Calculated properties

Fr2Te [P63/mmc], (10-10) surface / r²SCAN+rVV10 / specific surface energy 0.25 J m-2
CdSiN2 [Pna2_1, #33], (110)-oriented surface / r²SCAN (remark: may be polar) / specific surface energy 1.92 J m-2
Cs2SiP2 [Ibam, #72], (110)-oriented surface / r²SCAN / specific surface energy 0.14 J m-2
Nb6BeSn [Pm-3, #200], (100)-oriented surface / r²SCAN / specific surface energy 1.96 J m-2
Nb8V10Sn5SbH2 [Pmmm, #47], (123)-oriented surface / GGA-PBEsol / specific surface energy 1.96 J m-2
CuCo2Se2 [P-4m2, #115], (101)-oriented surface / r²SCAN / specific surface energy 0.14 J m-2
Sc2Mn3Fe [P6_3/mmc, #194], (0001)-oriented surface / GGA-PBEsol / specific surface energy 2.41 J m-2
LiMgHf2Ir2AlSn [R3m], (01-12) surface / r²SCAN (remark: may be polar) / specific surface energy 1.80 J m-2
Ca2NF [R-3m, #166], (0001)-oriented surface / r²SCAN / specific surface energy 0.70 J m-2
LiSi2B [P4_2/nmc, #137], (101)-oriented surface / r²SCAN / specific surface energy 1.42 J m-2
BaI2 [Fm-3m, #225], (110)-oriented surface / r²SCAN / specific surface energy 0.18 J m-2
ScAuSi [F-43m, #216], (111)-oriented surface / r²SCAN (remark: may be polar) / specific surface energy 1.52 J m-2
Fe6CoRh2 [I4/mmm, #139], (107)-oriented surface / r²SCAN / specific surface energy 2.53 J m-2
GaSnSb [P6_3/mmc, #194], (0001)-oriented surface / r²SCAN+rVV10 / specific surface energy 0.75 J m-2
Li2Sc3AsS4 [R-3m, #166], (0001)-oriented surface / r²SCAN / specific surface energy 0.56 J m-2
YFe2Ge2 [I4/mmm, #139], (105)-oriented surface / GGA-PBEsol / specific surface energy 1.65 J m-2
LiScO2 [Pnma, #62], (102)-oriented surface / r²SCAN / specific surface energy 1.20 J m-2
rock-salt CaS [Fm-3m], (100) surface / r²SCAN / specific surface energy 0.51 J m-2
Ti2P [Pnma, #62], (210)-oriented surface / r²SCAN / specific surface energy 1.96 J m-2
Mo(N3)3 [Pm-3m], (110) surface / GGA-PBEsol / specific surface energy 0.08 J m-2
SnS6 [P-1, #2], (001)-oriented surface / r²SCAN+rVV10 / specific surface energy 0.11 J m-2
YRhW3O12 [R-3, #148], (01-12)-oriented surface / r²SCAN / specific surface energy 0.46 J m-2
ordered Ba0.5Sr0.5CaSi [Pmn2_1, #31], (011)-oriented surface / r²SCAN / specific surface energy 0.69 J m-2
LaGaAl [P6/mmm, #191], (10-12)-oriented surface / r²SCAN / specific surface energy 1.00 J m-2